| Formula | Space group | Case | Method | Median free path (heat carriers) [nm] | Median speed (heat carriers) [km/s] | Median lifetime (heat carriers) [ps] |
|---|---|---|---|---|---|---|
| CaGd2O4 | Fd-3m | at 600 K | r2SCAN | 65 | 2.6 | 22 |
| IrScSrO6 | No. 149 | temp. 600 K | r2SCAN | 8.6 | 2.3 | 3.6 |